| Compound | Symmetry | Case | Theory | Remark | Work function [eV] | expt. |
|---|---|---|---|---|---|---|
| SrAu2Al2 | I4/mmm | (100) surface, 4.3 Å film | r²SCAN | - | 3.6 | - |
| Y3Co | Pnma | (001) surface, 6.2 Å film | BEEF-vdW | - | 3.3 | - |
| Ta4Nb4Mo | - | (110) surface slab, about 14 Å thick (on the ordered crystal's own axes) | r²SCAN | - | 4.7 | - |
| Sc3FeIn3Ge2 | P-62m | (10-10) surface, 6.1 Å film | DFT-LDA | - | 3.9 | - |
| PtAu3In2 | C2/m | (100) surface, 19.0 Å film | GGA-PBEsol | - | 4.5 | - |
| Li4BaBi2 | R-3m | (10-10) surface, 4.2 Å film | DFT-LDA | doubtful: the cells may differ in a second way, such as a distortion that only some of them made, so their differences needn't come from the stated change | 2.7 | - |
| UReB4 | Cmmm | (010) surface, 4.6 Å film | GGA-PBEsol | - | 3.3 | - |
| Sc2InN | P63/mmc | (10-10) surface, 11.2 Å film | GGA-PBEsol | - | 3.3 | - |
| Sc2Ag2C | R-3m | (11-20) surface, 9.7 Å film | GGA-PBEsol | - | 3.1 | - |
| CmPd3 | Pm-3m | (111) surface, 7.1 Å film | r²SCAN | not the ground state | 4.0 | - |
| MgAu3Zn4 | C2/m | (010) surface, 3.6 Å film | GGA-PBEsol | - | 4.2 | - |
| Sc6PtCu5 | Cmmm | (010) surface, 13.6 Å film | HSE | - | 3.6 | - |
| ZrNbSe4 | P2/m | freestanding sheet, 1 layer | r²SCAN | doubtful | 5.2 | - |
| Pt2SnBi | P-6m2 | (11-20) surface, 4.2 Å film | r²SCAN | - | 4.2 | - |
| SrZn2 | P63/mmc | (11-20) surface, 8.7 Å film | HSEsol | - | 3.2 | - |
| Zr2AgZn6 | P6/mmm | (11-20) surface, 7.6 Å film | GGA-PBEsol | - | 4.6 | - |
| VNbO4 | I41/a | (001) surface, 12.6 Å film | WC | - | 4.6 | - |
| La6GaSb2 | - | (10-10) surface slab, about 15 Å thick (on the ordered crystal's own axes), with Y for the outermost La | GGA-PBEsol | - | 3.0 | - |
| spinel manganese dioxide | - | (001) surface, 8.0 Å film | vdW-DF2 | not the ground state | 6.2 | MnO2 (β, P42/mnm): work function = 5.38 eV (pyrolytic, high vacuum after heat treatment) |
| La3Pd2Sn4 | C2/m | (010) surface, 7.0 Å film | HSE | - | 3.7 | - |
| AuZn5 | P21/m | (010) surface, 4.0 Å film | GGA-PBEsol | - | 3.9 | - |
| Pd2Ge3 | Pnma | (001) surface, 9.5 Å film | GGA-PBEsol | - | 4.6 | - |
| Hf6AlAs2 | P-62m | (10-10) surface, 12.5 Å film | r²SCAN | - | 3.7 | - |
| Y2BiTe | R-3m | (11-20) surface, 10.9 Å film | AM05 | - | 2.9 | - |
| Ca3Ga4Si2 | C2/m | (001) surface, 16.5 Å film | HISS | - | 3.8 | - |
| Pt3Ni | Pmmm | (110) surface, 4.4 Å film | r²SCAN | - | 5.5 | - |
| ScInAl | - | (11-20) surface slab, about 14 Å thick, with Ga for the outermost Al | HISS | - | 4.3 | - |
| Sr2Rh | Fm-3m | (110) surface, 10.2 Å film | SCAN+rVV10 | - | 2.9 | - |
| Pd2AuCuSn4 | - | (10-10) surface slab, about 11 Å thick, with Sb for the outermost Sn | r²SCAN | - | 4.7 | - |
| PtNi2Cu3 | Cm | (010) surface, 3.9 Å film | HSE03 | doubtful | 4.4 | - |
| FePdNi4 | C2/m | (110) surface, 9.6 Å film | DFT-LDA | - | 4.6 | - |
| ScNb2O6 | P21/c | (010) surface, 7.1 Å film | GGA-PBEsol | - | 4.4 | - |